| formula | symmetry | case | theory | remark | result |
|---|---|---|---|---|---|
| InGaZnO₄ (amorphous) | - | O atom (bonded to 1 In, 1 Ga and 1 Zn; 2.98 Å from the defect) at an O vacancy holding one H (charge +1; as H on metal; the missing O was bonded to 1 In, 1 Ga and 1 Zn; nearest metals Zn at 2.0 Å, Ga at 2.0 Å, In at 2.5 Å, Ga at 2.7 Å and Ga at 3.1 Å) | DFT (r2SCAN) | such values missed their lab check; a learned potential made the glass | quadrupole coupling C_Q of ¹⁷O -3.73 MHz; field-gradient asymmetry η 0.86 |
| gas-phase dissociative electron attachment e⁻ + AlH2Me → AlHMe + H⁻ | - | - | CCSD(T)//ωB97X-D3(BJ) | not checked against measurements | thermochemical threshold energy at 0 K 2.90 eV |
| A-type La₂O₃ | - | Se(O), 1a site coordinated by 6 La and 6 O, average neighbour distance 2.94 Å, with elemental reservoirs | rev-vdW-DF2 with HSE06 band edges | not checked against measurements | formation energy with Fermi level in mid gap 3.35 eV; most stable charge with Fermi level in mid gap 0.00 e |
| free pair of neutral beryllium and boron atoms | - | lowest-energy electronic state found | scalar-relativistic r2SCAN | - | highest occupied orbital energy (0.25 Å apart) -9.04 eV; highest occupied orbital energy (0.3 Å apart) -9.02 eV; highest occupied orbital energy (0.35 Å apart) -8.97 eV; highest occupied orbital energy (0.4 Å apart) -8.87 eV; highest occupied orbital energy (0.45 Å apart) -8.74 eV; highest occupied orbital energy (0.5 Å apart) -8.57 eV |
| cleavage of chlorine from surface-bound SiCl₂F₂, with SiClF₂ and Cl both staying adsorbed, on CoSi₂(111) terminated by silicon | - | - | optB88-vdW//rev-vdW-DF2 | the same calculation in rev-vdW-DF2 missed its lab check | activation barrier from the adsorbed reactant 1.13 eV; energy of the transition state relative to the gas-phase reactant 0.71 eV |
| Si-doped, O-deficient polar orthorhombic Pca2_1 HfO₂ with Si on 3.12% of cation sites and uncompensated vacancies on 1.56% of O sites | - | unstressed, disorder represented by a single Hf₃₁SiO₆₃ quasirandom cell | r2SCAN+rVV10 | - | density 10.391 g/cm³; effective polar phonon frequency 310 cm-1 |
| Ta(CH3O)2(NH3) adsorbed on N-terminated ε-TaN(10-11) | - | - | rev-vdW-DF2 | - | shortest bond from adsorbate Ta to surface N 1.99 Å; shortest bond from adsorbate Ta to surface Ta 2.86 Å; shortest bond from adsorbate O to surface Ta 2.10 Å; longest Ta-O bond length within the adsorbate 2.15 Å; longest C-O bond length within the adsorbate 1.43 Å; Ta-N bond length within the adsorbate 2.34 Å |
| orthorhombic Al₂Ca₃Si₂ | Immm, orthorhombic | r2SCAN-relaxed structure, a < b < c | HSE06 + Boltzmann transport with a constant mean free path | the same calculation in r2SCAN missed its lab check; a component's sign depends on the scattering that is assumed; so anisotropic that a polycrystal's value can lie far from the mean | ordinary weak-field Hall coefficient at 295 K (negative if electron-like) (field along a) 1.79 ×10⁻¹⁰ m³/C; ordinary weak-field Hall coefficient at 295 K (negative if electron-like) (field along b) 0.449 ×10⁻¹⁰ m³/C; ordinary weak-field Hall coefficient at 295 K (negative if electron-like) (field along c) 4.28 ×10⁻¹⁰ m³/C; ordinary weak-field Hall coefficient at 295 K (negative if electron-like) (averaged over directions) 2.17 ×10⁻¹⁰ m³/C |
| the gas-phase reaction InMe2(dmp) + NH3 → InMe2(NH2) + NMe2Pr | - | dmp: 3-dimethylaminopropyl | CCSD(T)//PBE0-D3(BJ) | not checked against measurements | reaction enthalpy at 298 K 28.8 kJ/mol |
| gas-phase protolysis Cu(acac)2 + CH3OH → Cu(CH3O)(acac) + Hacac | - | Hacac: acetylacetone (enol), acac: acetylacetonate | PW6B95-D3(BJ)//ωB97X-D3(BJ) | the same calculation in ωB97M-V missed its lab check on transition metals' reaction enthalpies | reaction enthalpy at 298 K 102.5 kJ/mol |
| cubic AlIr | Pm3̄m, cubic | free-standing (110) nanofilm (thickness 1.48 nm), number of atomic layers: 7, T: 300 K, transport axis: [11̄0] | RPBE on rescaled r2SCAN geometries | not checked against measurements | ballistic conductance per width (Fermi level shifted by -0.2 eV) 7.00 G₀/nm; ballistic conductance per width (Fermi level shifted by -0.1 eV) 6.86 G₀/nm; ballistic conductance per width (Fermi level shifted by +0.1 eV) 6.58 G₀/nm; ballistic conductance per width (Fermi level shifted by +0.2 eV) 6.67 G₀/nm |
| 4H-SiC(0001), with one H on each top Si atom, after adsorbing 2.0 HF per nm² | - | 0.98 nm² cell | HSE06//r2SCAN+rVV10 | a rebuilt layer, which a real surface needn't reach; on the hexagonally stacked one of this polytype's two terraces; r2SCAN+rVV10 missed its lab check on level shifts | highest occupied level of the slab's upper half (relative to vacuum) -7.07 eV; lowest unoccupied level of the slab's upper half (relative to vacuum) -3.40 eV |